Computed values

Q: What does LDA give for CsKAg$_{2}$TiTe$_{4}$ [Pma2] (remark: doubtful: it includes the strain energy of another functional's geometry)?
A: The formation energy per atom is -0.66 eV/atom.

Task: estimate the PET-OMAD-S (machine-learned potential) result for Hf2V2CN3 [C2/m].
Answer: average volume per atom 10.1 A^3/atom

Q: What does r2SCAN give for face-centered cubic gold(111) surface (12.0 Å thick film)?
A: The calculated VBM–CBM gap is 0.00 eV.
In the lab, bulk Au (Fm-3m) shows a band gap of 0 eV (a metal, no gap).

Task: estimate the LDA result for a neutral Mg vacancy defect (VMg) in ordered Mg$_{0.5}$Cd$_{0.5}$S [R$\bar{3}$m] (28-atom cell, chemical potentials of the pure elements) (remark: doubtful: it includes the strain energy of another functional's geometry).
Answer: defect formation enthalpy ΔH$_{f}$ 4.99 eV

Q: What does r2SCAN give for a Zn dopant on a Mg site (ZnMg) in intermetallic MgRuSn$_{4}$ [I4/mcm] (1 of 4 replaced) (remark: doubtful: it includes the strain energy of another functional's geometry)?
A: The ΔE$_{sub}$ is 0.62 eV.

Q: What does PBEsol give for cubic zirconium carbide?
A: The a-axis lattice constant is 4.669 Å, the volumetric mass density is 6.739 g/cm3, the average nearest-neighbor distance is 2.334 Å and the mean interatomic distance between carbon and its 6 nearest neighbouring atoms is 2.334 Å.
As measured, it has a = 4.689 Å (NaCl type) and a density of 6.73 g/cm³ (cubic, 293 K).

Task: estimate the PBE result for intermetallic TaWMo [Fmm2].
Answer: D(E) averaged from about 0.2 eV below to about 0.2 eV above E$_{F}$ 0.492 states/eV per atom and avg. Fermi velocity v$_{F}$ 7.456 10⁵ m/s

Task: estimate the PBE result for Se substituting for I in Sr2H3I [P-3m1] (1 in 4) (remark: doubtful).
Answer: ΔE$_{sub}$ 0.98 eV